When a neutral scandium-on-platinum antisite defect in cubic CaScPt4 (F-43m) (24-atom simulation cell, with respect to the elemental phases) is calculated with SCAN (remark: doubtful: it includes the strain energy of another functional's geometry), the formation energy E_f is -0.21 eV.
We ran GGA-PBE on a neutral Na-on-Ca antisite in Na3CaLuSe4 (P-43m) (36-atom cell, from the pure elements) and found that its formation energy E_f is 1.86 eV.
When a neutral vacancy on the tantalum sublattice in trigonal TaMoS3Te (P3m1) (24-atom simulation cell, with respect to the elemental phases) is calculated with PBE+D3(BJ), the formation energy E_f is 5.66 eV.
We ran SevenNet-0+D3(BJ) (machine-learned potential) on the neutral vacancy in trigonal Se (P3121) (27-atom simulation cell, with respect to the elemental phases) and found that its formation energy E_f is 0.60 eV.
We ran AM05 on a neutral Zn-on-Ti antisite in B2 TiZn (Pm-3m) (32-atom cell, Zn-rich) (remark: doubtful: it includes the strain energy of another functional's geometry) and found that its formation energy E_f is 0.25 eV.
We ran SCAN on a neutral niobium-on-tantalum antisite defect in monoclinic TaNb3P4 (C2) (32-atom simulation cell, with respect to the elemental phases) (remark: doubtful: it includes the strain energy of another functional's geometry) and found that its formation energy E_f is -0.19 eV.
We ran SevenNet-l3i5 (machine-learned potential) on a neutral vacancy on the oxygen sublattice in tetragonal MgZnO2 (P-4m2) (32-atom simulation cell, with respect to the elemental phases) and found that its formation energy E_f is 5.05 eV.
When a neutral Mo vacancy in MoSiC2 (P63mc) (32-atom cell, from the pure elements) is calculated with GGA-PBE, the formation energy E_f is 2.36 eV.